First-principles data

Task: estimate the BEEF-vdW on rev-vdW-DF2 geometries result for an ordered monolayer of the aminosilane C8H21NSi (O-H* + R-SiMe2(NMe2) → O-SiMe2R* + HNMe2, R = butyl) on SiO2(101) (α-cristobalite, 4.9 single Si-OH/nm²) (packing density 2.45 molecules/nm², 2 per supercell) (remark: not checked against measurements).
Answer: ΔE_rxn per molecule (vs uncoated surface + gas, negative if favourable) -1.07 eV

Q: What does BEEF-vdW on rev-vdW-DF2 geometries give for an ordered monolayer of the amine C6H7N (R-NH2 → RNH2*, R = phenyl) on clean (111) facet of Cu2O (packing density 4.84 molecules/nm², 3 per supercell) (remark: not checked against measurements; a non-stoichiometric surface may be more stable; not every molecule is bonded to the surface; includes a rearrangement of the surface)?
A: The ΔE_rxn per molecule (vs uncoated surface + gas, negative if favourable) is -0.97 eV.

Task: estimate the rev-vdW-DF2 result for an ordered monolayer of the carboxylic acid C13H26O2 (R-COOH → RCOO* + ½ H2, R = dodecyl) on bare Cu(100) (3.94 molecules per nm², 1 per cell) (remark: not checked against measurements).
Answer: ΔE_rxn per molecule (vs uncoated surface + gas, negative if favourable) -1.87 eV, monolayer formation energy per unit area from the uncoated surface and the gas (negative if favourable) -7.4 eV/nm² and work function of the bare surface 4.82 eV

Q: What does r2SCAN+rVV10 on rev-vdW-DF2 geometries give for an ordered monolayer of the thiol C4H10S (R-SH → RS* + H*, R = butyl, H* on a surface anion) on bare rutile TiO2(110) (2.61 molecules per nm², 1 per cell) (remark: not checked against measurements; sensitive to the slab's thickness)?
A: The ΔE_rxn per molecule (vs uncoated surface + gas, negative if favourable) is -1.25 eV.

Q: What does BEEF-vdW on rev-vdW-DF2 geometries give for an ordered monolayer of the carboxylic acid C13H23F3O2 (R-COOH → RCOO* + H*, R = 12,12,12-trifluorododecyl, H* on a surface anion) on bare (0001)-oriented α-Al2O3 substrate (packing density 3.41 molecules/nm², 2 per supercell) (remark: not checked against measurements)?
A: The ΔE_rxn per molecule (vs uncoated surface + gas, negative if favourable) is -3.11 eV.

Task: estimate the rev-vdW-DF2 result for an ordered monolayer of the thiol C11H22S (R-SH → RS* + ½ H2, R = undec-10-enyl) on bare Mo(110) surface (packing density 4.09 molecules/nm², 2 per supercell) (remark: not checked against measurements).
Answer: ΔE_rxn per molecule (vs uncoated surface + gas, negative if favourable) -3.33 eV, monolayer formation energy per unit area from the uncoated surface and the gas (negative if favourable) -13.6 eV/nm² and work function of the bare surface 4.83 eV

Q: What does rev-vdW-DF2 give for an ordered monolayer of the thiol C6H5F9S (R-SH → RS* + H*, R = 1H,1H,2H,2H-perfluorohexyl, H* on a surface anion) on bare (-111) surface of the monoclinic polymorph of HfO2 (packing density 2.29 molecules/nm², 1 per supercell) (remark: not checked against measurements)?
A: The ΔE_rxn per molecule (vs uncoated surface + gas, negative if favourable) is -2.01 eV and the monolayer formation energy per unit area from the uncoated surface and the gas (negative if favourable) is -4.6 eV/nm².

Task: estimate the r2SCAN+rVV10 on rev-vdW-DF2 geometries result for an ordered monolayer of the carboxylic acid C9H18O2 (R-COOH → RCOO* + ½ H2, R = octyl) on bare W(110) surface (packing density 4.72 molecules/nm², 1 per supercell) (remark: not checked against measurements).
Answer: ΔE_rxn per molecule (vs uncoated surface + gas, negative if favourable) -2.89 eV and work function of the bare surface 5.02 eV

Q: What does rev-vdW-DF2 give for an ordered monolayer of the phosphonic acid C11H25O4P (R-PO(OH)2 → RPO3H* + ½ H2, R = 11-hydroxyundecyl) on bare Co(0001) surface (packing density 4.76 molecules/nm², 1 per supercell) (remark: not checked against measurements)?
A: The ΔE_rxn per molecule (vs uncoated surface + gas, negative if favourable) is -2.66 eV, the monolayer formation energy per unit area from the uncoated surface and the gas (negative if favourable) is -12.6 eV/nm² and the work function of the bare surface is 5.23 eV.

Q: What does r2SCAN+rVV10 on rev-vdW-DF2 geometries give for an ordered monolayer of the phosphonic acid C6H7O3P (R-PO(OH)2 → RPO3H* + ½ H2, R = phenyl) on bare Ru(0001) (3.17 molecules per nm², 1 per cell) (remark: not checked against measurements)?
A: The ΔE_rxn per molecule (vs uncoated surface + gas, negative if favourable) is -2.59 eV and the work function of the bare surface is 5.17 eV.

Q: What does r2SCAN+rVV10 on rev-vdW-DF2 geometries give for an ordered monolayer of the alkene C8H8 (Si-H* + R-CH=CH2 → Si-CH2CH2R*, R = phenyl) on H-terminated Si(111) (one H per surface Si atom) (packing density 5.21 molecules/nm², 2 per supercell) (remark: not checked against measurements)?
A: The ΔE_rxn per molecule (vs uncoated surface + gas, negative if favourable) is -1.51 eV.

Task: estimate the rev-vdW-DF2 result for an ordered monolayer of the thiol C10H5F17S (R-SH → RS* + H*, R = 1H,1H,2H,2H-perfluorodecyl, H* on a surface anion) on bare monoclinic WO3(001) (3.69 molecules per nm², 2 per cell) (remark: not checked against measurements; protons moved, so the layer isn't quite the equation's product).
Answer: ΔE_rxn per molecule (vs uncoated surface + gas, negative if favourable) -1.62 eV and monolayer formation energy per unit area from the uncoated surface and the gas (negative if favourable) -6.0 eV/nm²